First-principles data

| formula | symmetry | case | method | remark | result |
|---|---|---|---|---|---|
| unimolecular decomposition of the free SF₂ cation to F + SF⁺ | - | - | ωB97M-V//ωB97X-D3(BJ) | not checked against measurements | ΔE_diss(0 K) 4.05 eV |
| beta-Si₃N₄ | P6₃/m | germanium-hydrogen pair (Ge_Si–Hᵢ), ground-state configuration in each charge state | DD-r2SCAN | not checked against measurements | ΔV_rel (q = -1, EF = EV) 5.7 Å³; relaxation volume ΔV_rel of the -1 charge state, Fermi energy at the conduction band edge 3.5 Å³; dE_f/dε_∥ ((001) biaxial strain, tension positive, charge state -1, EF = E_VBM) -250 meV/%; strain sensitivity of the defect formation energy under [100] uniaxial tensile stress, signed minimum over orientations (q = -1, Fermi level at VBM) -163 meV/%; max. dE_f/dε over orientations (uniaxial stress ∥ [100], tensile ε > 0, q = -1, EF = E_VBM) 8 meV/% |
| Ti₃AlC(001)/a-HfO₂/Ti₃AlC(001) MIM structure | - | model's 16 C atoms bonded to six Ti in the electrode in a stack | PBEsol on r2SCAN geometries | atoms' shifts narrowly missed their lab check; one small model of the interface; the stack's own moments are left out | average initial-state shift of the carbon 1s binding energy with respect to its mean value inside the electrode 0.00 eV; minimum initial-state C 1s core-level shift relative to the mean line inside the electrode -0.06 eV; highest carbon 1s core-level binding-energy shift (initial state) from the average over the interior of the electrode 0.06 eV |
| methylated amorphous SiO2 (a model of SiOCH), with 2.8 Si-CH3 and 1.4 OH per nm² | - | reaction O-H* + Ru(tmm)(CO)3 → O-Ru(CO)3(tmm·H)* (Ru(tmm)(CO)3 = tricarbonyl(trimethylenemethane)ruthenium) at a full inhibitor layer of HCOOH (bound by HCOOH + OH* → CHO2* + H2O; 1.4 per nm²), less one molecule per cell,, 1.45 nm² cell, gas at 10 Pa | transition-state theory on rev-vdW-DF2//r2SCAN+rVV10 | not checked against measurements; one patch of a glass that a learned potential made; the product can fall back, so it assumes a further step that takes 1 s; the slab may have a lower form; with estimated vibrations | log10(net TOF / s⁻¹) at 150 °C, without competing reactions -29.0; log10(net TOF / s⁻¹) at 250 °C, without competing reactions -26.1; log10(net TOF / s⁻¹) at 350 °C, without competing reactions -24.1 |
| Rh | Fm-3m | slip by 1/6[11-2] on (111), 3% tensile strain normal to the plane, including the work done against the constant normal stress | LDA on r2SCAN geometries | not checked against measurements | γ_usf with in-plane atomic positions held fixed and relaxation along the plane normal 457 mJ/m²; generalized stacking fault energy (GSFE) at the end of the slip path, relaxed only normal to the fault plane 218 mJ/m² |
| Si(111) surface with each topmost Si atom bonded to one H atom | - | etch step (*Si)GeH2Cl + HF(g) → *SiH + GeH2ClF(g) (HF breaking the last Ge-Si back bond), 1.15 nm² slab model | transition-state theory on HSE06-D3(BJ)//r2SCAN+rVV10 with a ωB97M-V cluster correction | r2SCAN+rVV10 missed its lab check on barriers | log10 of the forward rate per vacant site (s⁻¹) from the gas at a reactant partial pressure of 1 Torr and 25 °C -29.4; log10 of the forward rate per vacant site (s⁻¹) from the gas at a reactant partial pressure of 1 Torr and 250 °C -15.5; log10 of the forward rate per vacant site (s⁻¹) from the gas at a reactant partial pressure of 1 Torr and 600 °C -8.1; log10(k/s⁻¹) for barrier crossing from the adsorbed state at 25 °C -24.2; log10(k/s⁻¹) for barrier crossing from the adsorbed state at 250 °C -8.7 |
| Ru | P6₃/mmc | cleavage through a sheet of interstitial F in the (0001) plane, F areal density 3.95 nm⁻², i.e. 1 per 4 in-plane primitive cells, uncharged cell, interlayer spacing 2.13 Å at the cut | r2SCAN meta-GGA | not checked against measurements | change in work of separation per F solute atom vs. the undoped crystal, without surface relaxation -3.81 eV; maximum traction under rigid separation 26.4 GPa; relative change in cohesive strength (peak traction) vs. the pure crystal -33.4 % |
| Mg-substituted anatase TiO₂ with 1 Mg on the Ti sublattice and 1 vacancy on the O sublattice per 16 f.u. | - | unstressed, most stable arrangement identified, Pm space group | HSE06 on r2SCAN+rVV10 geometries | not checked against measurements | theoretical Eg 3.84 eV |
| N on O's site in amorphous In-Ga-Zn oxide (In:Ga:Zn = 1:1:2) | - | at an O site originally bonded to Zn at 1.97 Å, Zn at 2.07 Å, In at 2.13 Å, In at 2.29 Å | HSE06 hybrid DFT | a learned potential made the glass; not checked against measurements, and a related check on crystals missed; the RPA puts such levels lower in energy; one site in one model | (1+/1−) thermodynamic transition level below the conduction band edge 1.07 eV |
| 180° domain wall of (010) orientation in ZrO₂ in its polar orthorhombic Pca2_1 structure | - | tetragonal distortion pattern preserved, polar layers offset by half a unit cell, strain perpendicular to the polar axis of +3% along a and 0% along b | HSE06 on r2SCAN+rVV10 geometries | not checked against measurements | theoretical Eg (of a single domain, on the supercell's k-mesh) 5.48 eV; theoretical Eg (with the walls, on the supercell's k-mesh) 5.48 eV; valence band edge relative to the single-domain value 0.03 eV; conduction-band edge shift relative to a single domain 0.03 eV |
| first transition state in the aqueous cleavage of the Si-O bond of Si(NHSiH3)(OSiH3)(OH)-OSiH3 (a cluster model of silicon oxynitride) by F⁻ | - | 3 further explicit waters, etchant at 1 mol/L, associative path; at this point: Si-F forms | ωB97M-V/SMD//B3LYP-D4 | - | Si(central)–O(leaving) Wiberg index 0.69; IAO charge on the central Si atom 1.86 e; leaving O atom charge (IAO) -1.01 e; Wiberg index for the partially formed Si-F bond 0.18 |
| gaseous FeBr2⁻ | - | quartet, anion of: iron dibromide | ωB97X-D3(BJ) | - | Fe–Br interatomic distance (central atom to ligand) 2.340 Å; bromine–iron–bromine angle 180 deg |
| pair of neutral O and Ba atoms in vacuum | - | lowest electronic state found, classical scattering, repulsive part of the potential, vs. center-of-mass energy | scalar-relativistic ωB97M-V | not checked against measurements | transport cross-section σtr at E = 100 eV 3.10 Å²; transport cross-section σtr at E = 300 eV 1.93 Å²; transport cross-section σtr at E = 1000 eV 0.937 Å²; transport cross-section σtr at E = 3000 eV 0.430 Å² |
| amorphous InGaZnO4 (cooled at 3 K/ps) | - | Zn atom (bonded to 4 O; 3.96 Å from the defect) at an O vacancy holding one H (charge -1; as H on metal; the missing O was bonded to 3 In; nearest metals In at 1.9 Å, In at 1.9 Å, In at 2.0 Å, Zn at 2.9 Å and Ga at 3.5 Å) | LAK on r2SCAN geometries | such values missed their lab check; a learned potential made the glass; metals trap two of the electrons, and in HSE06 such forms are almost never as stable as charge +1; includes a lasting rearrangement of the glass | ⁶⁷Zn NMR quadrupolar coupling parameter C_Q 20.3 MHz |
| SiGe:Al (F-43m, N_Al = 3.7×10²⁰ cm⁻³, 1.56% of Si sites) | - | ordered alloy, neutral dopants in a periodic supercell, undoped r2SCAN lattice parameters | r2SCAN meta-GGA | not checked against measurements | average linear lattice strain if the cell were allowed to relax 0.054 %; fractional lattice constant change divided by dopant number density 1.49 Å³; theoretical strain-only band gap change ΔEg on doping 0.003 eV |
| YPt2B | P6222 | r2SCAN structure | r2SCAN with spin–orbit coupling + Boltzmann transport with a constant mean free path | not checked against measurements | [ρ(B) − ρ(0)]/ρ(0) (orbital, B ⊥ J, mean of three axes, Bλ = 100 T nm) 2.7 %; [ρ(B) − ρ(0)]/ρ(0) (orbital, B ⊥ J, mean of three axes, Bλ = 1000 T nm) 80 %; longitudinal orbital MR (three-axis average, field × mean free path = 100 T nm) 0.85 %; longitudinal orbital MR (three-axis average, field × mean free path = 1000 T nm) 14 % |
| gaseous Nb(vinyl)F4 | - | name: tetrafluoro(vinyl)niobium | r2SCAN-D4//ωB97X-D3(BJ) | not checked against measurements | vertical ionisation energy (VIE) 10.93 eV; ionization energy (adiabatic) 9.51 eV; vertical electron affinity (VEA) 0.88 eV; electron affinity (adiabatic) 1.56 eV; anion vertical electron detachment energy (VEDE) 1.99 eV |
| bcc W(100) surface with randomly deposited H at a coverage of 8.1 atoms/nm² after annealing | - | averaged over 2 configurations, surface cell area 161 Å² | r2SCAN meta-GGA | not checked against measurements; the bare face reconstructs in this cell | fraction of reflected electrons with conserved in-plane wavevector 0.59; electron interband reflection coefficient 0.40 |
| polar orthorhombic Hf₀.₅Zr₀.₅O₂ whose cation sites are 6.25% La and 3.12% Si, with 1.56% of the O sites vacant to compensate | - | stress-free, Zr₁₅Hf₁₄La₂SiO₆₃ SQS supercell, one configuration | HSE06 hybrid DFT | not checked against measurements | lattice constant a 5.281 Å; unit-cell dimension along the b axis 5.082 Å; c-axis lattice constant 5.140 Å |
| strontium-doped ZrO₂, monoclinic P21/c polymorph, 3.12% cation-site substitution, 1.56% of O sites vacant as compensation | - | epitaxially strained to the (001) plane of the polar phase at +2% biaxial strain, in its own lowest-energy orientation, single Zr₃₁SrO₆₃ SQS | HSE06 on r2SCAN+rVV10 geometries | not checked against measurements | theoretical Eg (counting any defect levels) 5.21 eV |
| Al7BN8 | Cm | In on Al's site, an ordered alloy, on the 4b site with 4 N neighbours at a mean 1.90 Å | r2SCAN with HSE06 band edges | a charge may not be stable; the carriers may be the host's own; a further charge may be stable | lowest stable net charge -2 e |
| Ir–Ir pair (neutral atoms, isolated) | - | lowest state identified, spin-unrestricted SCF | scalar-relativistic Hartree-Fock | unlike r2SCAN's | Nα − Nβ at R = 2.2 Å 6 |
| gas-phase reaction Ru(Me-amd)2(CO)2 → Ru(Me-amd)2(CO) + CO | - | Me-amd: N,N'-dimethylacetamidinate | rev-vdW-DF2//PBE0-D3(BJ) | the same calculation in ωB97M-V missed its lab check | reaction enthalpy ΔrH at T = 298 K 201.9 kJ/mol |
| gas-phase reaction SiCl3(CH2CH2CH3) + Si(OH)3(Si(OH)3) → Si(OH)3(SiCl2(CH2CH2CH3)) + SiCl(OH)3 | - | second reactant: a molecular model of an oxygen vacancy, which is an Si-Si bond; surface modeled: silica | ωB97X-D3(BJ) | another of the model's groups binds in the highest saddle, which may lie too low | Δ‡S at 298 K and 1 bar (singlet PES, referenced to separated reactants) -234.7 J/(mol K); ZPVE term in the enthalpy barrier for the singlet channel with respect to infinitely separated reactants 10.9 kJ/mol |
| rocksalt MgO | - | (111) thin film commensurately strained to VN, film space group R-3m | r2SCAN+rVV10 | not checked against measurements | mean Mg–X distance (X = bonded atom) 2.068 Å; length of the shortest bond to any magnesium atom 2.068 Å; effective coordination number (ECN) of magnesium 6; max. Mg displacement from ideal site 0.00 Å; max. O displacement from ideal site 0.00 Å |
| anatase TiO2 | I41/amd | Zr on Ti's site | r2SCAN meta-GGA | this charge state isn't settled | closest zirconium–oxygen distance, charge state +2 1.98 Å; off-center displacement of Zr (charge state +2) 0.07 Å |
| H solute at the Σ17 (530)[001] symmetrical tilt GB in bcc Mo | - | areal solute density 1/0.87 nm⁻² | RPBE | only its sign in r2SCAN was checked against measurements | Rice-Wang strengthening energy per solute atom (positive = strengthening, negative = embrittling), solute in its most stable site on either fracture surface -0.59 eV |
| gas-phase SiH₂Cl₂ activation by Ir(CH₂CHCH₂)(CO)₂ through oxidative addition to yield Ir(CH₂CHCH₂)(SiH₂Cl)Cl(CO)₂ | - | - | ωB97M-V//ωB97X-D3(BJ) | this method missed its lab check on activation energies | activation enthalpy at 298 K relative to the separated reactants on the singlet surface 58.0 kJ/mol |
| bare TiN(100) | - | reaction [C4H12NSi]* + Mo(NMe2)4 → NMe2* + [C4H12NSi]Mo(NMe2)3* (Mo(NMe2)4 = tetrakis(dimethylamido)molybdenum) at a full inhibitor layer of bis(dimethylamino)dimethylsilane (bound by SiMe2(NMe2)2 → SiC4H12N* + C2H6N*; 1.1 per nm²), less one molecule per cell,, 1.78 nm² cell | optB88-vdW//r2SCAN+rVV10 | not checked against measurements; from a constrained structure, not a true saddle | TS energy relative to separated reactants 3.00 eV; activation barrier relative to the adsorbed state 5.91 eV |
| the 180° domain wall on (31-40) in wurtzite BN | - | an IDB* with a kink every 3½ cells, whose step moves those kinks, at -2% biaxial strain across the polar axis | r2SCAN+rVV10 | not checked against measurements; small changes of the gap are unreliable | theoretical Eg (of a single domain, on the supercell's k-mesh) 5.61 eV; theoretical Eg (with the walls, on the supercell's k-mesh) 5.57 eV; valence band edge relative to the single-domain value -0.01 eV; conduction-band edge shift relative to a single domain -0.06 eV |
| 16-cation-layer free-standing (110) slab of NaCl-type AlN (Fm-3m) | - | clean surface | r2SCAN+rVV10 | not checked against measurements | ⟨q_Bader⟩ of cations in cation layer 7 (surface layer = 1, average of both faces) 2.47 e; ⟨q_Bader⟩ of cations in cation layer 8 (surface layer = 1, average of both faces) 2.47 e |
| gaseous [Be(OiPr)2]2 | - | - | PBE0-D3(BJ) | - | shortest Be–O bond distance between the central atom and a ligand 1.453 Å; longest Be–O coordination distance at the Be center 1.579 Å; intrinsic atomic orbital charge on the central Be 1.62 e; atoms-in-molecules (AIM) charge of the central Be atom 1.73 e; separation of the two central atoms 2.199 Å |